r2SCAN+rVV10 predicts that the band of the O-H stretch of OH bonded to Si (2 modes per cell) at the reacting site after the step O-MoOCl3* + H → O-MoOCl2* + HCl (earlier: MoOCl4 binds at O-H and loses Cl as HCl) on hydroxylated (101) face of α-cristobalite SiO2 with 4.9 OH nm⁻² present as single silanols (1.6 nm² cell) (remark: not checked against measurements; the product may have lower forms) has an infrared band strength per cell for out-of-plane polarisation of 35 km/mol.

PBEsol predicts that the band of the antisymmetric N-H stretch of hydrogen-bonded NH2 bonded to Si (one mode per cell) at the reacting site after the step N-H* + N-Hf(NH2)3* → (N)2Hf(NH2)2* + NH3 (earlier: HfCl4 binds at N-H and loses Cl as HCl, then NH3 replaces the grafted group's Cl with NH2, releasing HCl (three times)) on β-Si3N4(0001) functionalized with NH2 at 6.0/nm² and NH at 6.0/nm² (1.5 nm² cell) (remark: not checked against measurements; the product may have lower forms; rough, from few k-points) has an IR intensity per cell summed over both in-plane directions of 92 km/mol.

rev-vdW-DF2 gives the band of the antisymmetric Ge-H stretch of GeH3 bonded to Ge (2 modes per cell) at the reacting site after the step Ge2H6(g) → Ge2H5* + H* (at two bonded surface atoms (bare Si and bare Si)) on Si(110) covered with hydrogen except at the reacting site (1.3 nm² cell) (remark: not checked against measurements; the product may have lower forms) an infrared band strength per cell for out-of-plane polarisation of 55 km/mol.

r2SCAN+rVV10 gives the band of the symmetric Ta-Cl stretch of Cl bonded to Ru and Ta (mixed with the Ru-Cl stretch of Cl bonded to Ru and Ta; one mode per cell) at the reacting site after the step TaCl5 → TaCl4* + Cl* on bare Ru(0001) (1.0 nm² cell) (remark: not checked against measurements; the product may have lower forms) an infrared band strength per cell for out-of-plane polarisation of 0.4 km/mol.

rev-vdW-DF2 predicts that the band of the Hf-O stretch of O bonded to two Al and Hf (mixed with the Al-O stretch of O bonded to two Al and Hf; one mode per cell) at the reacting site after the step O-HfCl3* + H2O → O-HfCl2(OH)* + HCl (earlier: HfCl4 binds at O-H and loses Cl as HCl) on hydroxylated α-Al2O3(0001) (15.3 bridging OH/nm²) (1.4 nm² cell) (remark: not checked against measurements; the product may have lower forms) has an infrared band strength per cell for out-of-plane polarisation of 100 km/mol.

r2SCAN+rVV10 gives the band of the Ga-O stretch of OH bonded to Ga (one mode per cell) at the reacting site before the step O-SiH3* + H2O → O-SiH2(OH)* + H2 (earlier: SiH3(NiPr2) binds at O-H and loses NiPr2 as HNiPr2) on amorphous InGaZnO4 with 6.9 OH/nm² (1.2 nm² cell) (remark: not checked against measurements; one small patch, and a learned potential made the glass) an infrared band strength per cell for out-of-plane polarisation of 14 km/mol.